| Compound | Symmetry | Case | Theory | Remark | Surface energy [J/m2] |
|---|---|---|---|---|---|
| Ga8Cu3Ir3 | Pm-3m | (111) surface plane | r²SCAN | perhaps lowered by a distortion | 0.87 |